First-principles data

r2SCAN meta-GGA run on MnFeCo4Ga2 (R3m), +3.6% biaxial strain in the (11-20) plane, other dimensions held finished: electronic density of states near the Fermi level (within about 0.4 eV) = 0.738 states/eV per atom, electron spin polarization in an energy window around E_F = -36.06 %, largest single-site spin moment (m_max) = 3.368 μ_B, ΔE vs. the undeformed cell = 37.66 meV atom⁻¹, mean in-plane stress (negative in compression) = 12.89 GPa
HSE03 run on Pt4Au2Se3S3 (P3m1) finished: electronic density of states near the Fermi level (within about 0.4 eV) = 0.185 states/eV per atom